According to revTPSS, Al1 Ni3 Ru2 Si4 [Cmmm] (remark: doubtful: it includes the strain energy of another functional's geometry) has a mixing energy relative to Ru2Ni3Al5 and Ru2Ni3Si5 in the Cmmm structure of -51.02 meV/atom.